Simulation summary

DD-PBE0 on HSE06 geometries gives a Ta dopant on a Hf site (Ta<sub>Hf</sub>) in HfO<sub>2</sub> (space group #29) (charge -2, spin 1/2, about C1 symmetry, nucleus: O with 4 Hf at 2.13 to 2.25 Å, 3.67 Å from the atom with the most spin) (remark: this charge is never the stable one; the electron may be partly the host's own) an isotropic ¹⁷O hyperfine coupling a of -5.23 MHz, an axial ¹⁷O hyperfine coupling b (A∥ = a + 2b) of -1.43 MHz, a quadrupole coupling eQVzz/h of ¹⁷O of -1.57 MHz and a net spin on the atom (in its Voronoi cell) of 0.020 electrons.